First-principles data

Compound & Case & Method & Remark & Result \\
\hline
HfO2(-111) (monoclinic, hydroxylated, terminal OH 2.3/nm², bridging OH 2.3/nm²) & reaction Ru(tmm)(CO)3 → RuC7H6O3* (in which the surface's O-H bond parts; Ru(tmm)(CO)3 = tricarbonyl(trimethylenemethane)ruthenium), 1.31 nm² cell & r²SCAN+rVV10 & - & Bader charge of the reacting O atom at the transition state -1.23 e; Bader charge of the reacting H atom at the transition state 0.65 e; Bader charge of the reacting C atom at the transition state 1.06 e \\
clean (0001) surface of ruthenium & reaction [C12H28NSi]* + Ru(EtCp)2 → EtCp* + [C12H28NSi]Ru(EtCp)* (Ru(EtCp)2 = bis(ethylcyclopentadienyl)ruthenium) at a full inhibitor layer of (dimethylamino)dimethyl(octyl)silane (bound by SiMe2(nOct)(NMe2) → SiC12H28N* + ½ H2; 1.9 per nm²), less one molecule per cell,, 1.57 nm² cell, gas at 10 Pa & transition-state theory on rev-vdW-DF2//r²SCAN+rVV10 & not checked against measurements; a structure isn't fully relaxed; from a constrained structure, not a true saddle; the reference layer relaxed to a lower form; with estimated vibrations & log10 of the rate constant of the reaction from the adsorbed state in s⁻¹ (250 °C) -26.2 \\
bare W(110) & reaction ZrCp(NMe2)3 → C11H22N3Zr* + H* (by C-H scission; ZrCp(NMe2)3 = (cyclopentadienyl)tris(dimethylamido)zirconium) at a full inhibitor layer of butanethiol (bound by BuSH → C4H9S* + ½ H2; 6.1 per nm²), 1.48 nm² cell, gas at 10 Pa & transition-state theory on r²SCAN+rVV10 & not checked against measurements; from a constrained structure, not a true saddle; with estimated vibrations & Arrhenius activation energy of the reaction from the adsorbed state (250 °C) 7.07 eV; log10 of the prefactor of the reaction from the adsorbed state in s⁻¹ (250 °C) 8.0; log10 of the rate constant of the reaction from the adsorbed state in s⁻¹ (250 °C) -60.2; log10 of the reaction probability per collision (250 °C) -75.5 \\
TiN(111) surface with a full O monolayer at bulk-continuation N sites, one in three O present as O-H & reaction C5H13O3Si* + H2 → C5H14O3Si + H* at a full inhibitor layer of trimethoxy(propyl)silane (bound by Si(nPr)(OMe)3 + H* → SiC5H13O2* + CH4O; 1.8 per nm²), 1.62 nm² cell, gas at 10 Pa & transition-state theory on optB88-vdW//r²SCAN+rVV10 & r2SCAN+rVV10 missed its lab check on layers' densities and losses & log10 of the net rate per site in s⁻¹, ignoring competing reactions (150 °C) -27.3; log10 of the net rate per site in s⁻¹, ignoring competing reactions (250 °C) -21.6; log10 of the net rate per site in s⁻¹, ignoring competing reactions (350 °C) -17.7; log10 of the net rate per site in s⁻¹, ignoring competing reactions (450 °C) -14.9 \\
amorphous SiO2 with 4.1 OH per nm² & reaction [C8H18O3P]* + Mo(CO)6 → [C8H18O3P]Mo(CO)5* + CO at a full inhibitor layer of octylphosphonic acid (bound by OctPO3H2 + OH* → PC8H18O3* + H2O; 4.1 per nm²), less one molecule per cell,, 1.45 nm² cell & optB88-vdW//r²SCAN+rVV10 & not checked against measurements; one patch of a glass that a learned potential made; the reference layer relaxed to a lower form; the slab has a lower form & reaction energy (from the separated reactants to the adsorbed products) 1.11 eV \\
clean (100) surface of copper & reaction Ru(EtCp)2 → C14H17Ru* + H* (by C-H scission; Ru(EtCp)2 = bis(ethylcyclopentadienyl)ruthenium) at a full inhibitor layer of aniline (bound by aniline → C6H6N* + ½ H2; 3.9 per nm²), 1.01 nm² cell & r²SCAN+rVV10 & - & Bader charge of the reacting C atom at the transition state -0.18 e; Bader charge of the reacting H atom at the transition state -0.12 e \\
bare RuO2(110) slab & tetrakis(dimethylamido)hafnium adsorbed, 1.18 nm² cell, gas at 10 Pa & transition-state theory on rev-vdW-DF2//r²SCAN+rVV10 & this method missed its lab check on desorption; its electronic state is in doubt; r2SCAN+rVV10's magnetism here may be an artefact & log10 of the equilibrium fractional coverage by the intact molecule, ignoring reactions (250 °C) 0.0 \\
amorphous Al2O3 surface bearing 7.2 OH groups per nm² & reaction O-H* + InCp → O-In* + CpH (InCp = (cyclopentadienyl)indium) at a full inhibitor layer of (dimethylamino)trimethylsilane (bound by SiMe3(NMe2) + H* → SiC3H9* + C2H7N; 2.7 per nm²), less one molecule per cell,, 1.11 nm² cell, gas at 10 Pa & transition-state theory on rev-vdW-DF2//r²SCAN+rVV10 & not checked against measurements; one patch of a glass that a learned potential made; the slab has a lower form; with estimated vibrations & log10 of the net rate per site in s⁻¹, ignoring competing reactions (150 °C) 1.0; log10 of the net rate per site in s⁻¹, ignoring competing reactions (250 °C) 0.8; log10 of the net rate per site in s⁻¹, ignoring competing reactions (350 °C) 0.7 \\
(2×1)-reconstructed Si(100) with each dimer capped by one NH2 and one H (NH2 groups all on the same side of the row) & reaction N-H* + Hf(NMe2)4 → N-Hf(NMe2)3* + HNMe2 (Hf(NMe2)4 = tetrakis(dimethylamido)hafnium) at a full inhibitor layer of butanethiol (bound by BuSH + NH2* → C4H9S* + NH3; 3.4 per nm²), less one molecule per cell,, 1.18 nm² cell & r²SCAN+rVV10 & not checked against measurements & reaction energy (from the separated reactants to the adsorbed products) -0.42 eV \\
rutile SnO2(110) with 4.7 nm⁻² terminal OH and 4.7 nm⁻² bridging OH & reaction O-H* + RuCp2 → O-Ru(C5H5)* + CpH (RuCp2 = bis(cyclopentadienyl)ruthenium), 1.29 nm² cell & rev-vdW-DF2//r²SCAN+rVV10 & r2SCAN+rVV10 missed its lab check on barriers; an electron probably moves on adsorption; other bonds change too; sensitive to the slab's thickness & activation barrier (from the adsorbed state) 1.69 eV \\
clean (110) surface of molybdenum & reaction C4H10N* → C4H9* + HN* at a full inhibitor layer of butylamine (bound by BuNH2 → C4H10N* + ½ H2; 5.9 per nm²), 1.54 nm² cell & transition-state theory on r²SCAN+rVV10 & this method missed its lab check on layers' densities and losses; the loss may only thin the layer; the products may lie far above their lowest places; the top and products are at different molecules of the layer; with estimated vibrations & log10 of the net rate per site in s⁻¹, ignoring competing reactions (450 °C) 4.6 \\
Si-H/NH-terminated β-Si3N4(0001) (6.0 and 6.0 nm⁻², respectively) & reaction Si-H* + MoF6 → Si-F* + MoHF5, 1.50 nm² cell, gas at 10 Pa & transition-state theory on r²SCAN+rVV10 & this method missed its lab check on sticking probabilities; includes a rearrangement of the surface; the adsorbed molecule has a nearly broken bond & Arrhenius activation energy of the reaction from the adsorbed state (250 °C) 2.10 eV; log10 of the prefactor of the reaction from the adsorbed state in s⁻¹ (250 °C) 11.4; log10 of the rate constant of the reaction from the adsorbed state in s⁻¹ (250 °C) -8.9 \\